First-principles data

crystal & symmetry & theory & computed bandgap [eV] \\
\hline
SiP2S & Pmmn, no. 59 & HSE06 & 0.58 \\
Sr9Mg4AgBi9 & Pmc21 & HSE06 & 0.61 \\